PtPdNi2 (R3m) by SevenNet-0 (machine-learned potential) => bulk modulus K 207 GPa
SrMgZnCuSi2 (C2/m) by PET-OMat-S (machine-learned potential) => bulk modulus K 62 GPa
CuGaGe (F-43m) by PET-MAD-S 1.6 (machine-learned potential) => bulk modulus K 88 GPa
Ti3WCo2 (P4/mmm) by EAM (force field) => bulk modulus K 152 GPa
CoV2S4 (C2/m) by DFT-PBEsol => bulk modulus K 132 GPa
Ca6SeTe5 (C2/m) by PET-OMat-S (machine-learned potential) => bulk modulus K 38 GPa
Ni4ZnAl3 (P4/mmm) by DFT-PBEsol => bulk modulus K 173 GPa
Ti3Ru4Zn (R-3m) by PET-MAD-S 1.6 (machine-learned potential) => bulk modulus K 179 GPa
Ca2Ir2GaGe (P4mm) by DFT-r2SCAN => bulk modulus K 75 GPa
Hf2VC3 (I4/mmm) by DFT-PBEsol => bulk modulus K 259 GPa
Ba2SrCl6 (Immm) by DFT-PBEsol => bulk modulus K 35 GPa
Au5Cu2Ni2 (Imm2) by SevenNet-0 (machine-learned potential) => bulk modulus K 153 GPa
MgCdAgInS4 (Cm) by DFT-PBEsol => bulk modulus K 58 GPa
KMgSbCl6 (P312) by PET-OMat-S (machine-learned potential) => bulk modulus K 15 GPa
ZrNi6Si4 (P-6m2) by PET-OMat-S (machine-learned potential) => bulk modulus K 183 GPa
ScAlSe2Te (Imm2) by SG4 => bulk modulus K 47 GPa
Ti12AlCd3P2 (P-6) by PET-OMat-S (machine-learned potential) => bulk modulus K 108 GPa
TaWN (P4/nmm) by DFT-PBEsol => bulk modulus K 344 GPa
Na2TeF6 (P312) by SevenNet-l3i5 (machine-learned potential) => bulk modulus K 26 GPa
Y2SiGeO7 (P43) by SevenNet-0+D3(BJ) (machine-learned potential) => bulk modulus K 141 GPa
ScMnSi (P4/nmm) by DFT-PBEsol => bulk modulus K 120 GPa
Li3MnPt4Sn4 (P-43m) by SevenNet-l3i5 (machine-learned potential) (remark: not the ground state) => bulk modulus K 84 GPa
NbCu2 (P6/mmm) by DFT-PBEsol => bulk modulus K 185 GPa
VRuTe3 (R-3) by DFT-PBEsol => bulk modulus K 77 GPa
MgZn3In4As4Se4 (R3m) by PET-OMat-S (machine-learned potential) => bulk modulus K 49 GPa
Li3Hg2In3S8 (P-4) by DFT-HSE06 => bulk modulus K 44 GPa
Hf3Sc3Ru4Ga2 (I4/mmm) by DFT-r2SCAN => bulk modulus K 148 GPa
Ru2CoAl3 (I4/mmm) by DFT-HSE06 => bulk modulus K 215 GPa
NbCoTe2 (P3m1) by PET-OMat-S+D3(BJ) (machine-learned potential) => bulk modulus K 66 GPa
Sc4BBr3Cl2 (C2/m) by DFT-PBEsol => bulk modulus K 34 GPa
Co3PdNi (R3m) by PET-OMat-S (machine-learned potential) => bulk modulus K 186 GPa
Ni9Pb2Ge (P-3m1) by DFT-PBEsol => bulk modulus K 180 GPa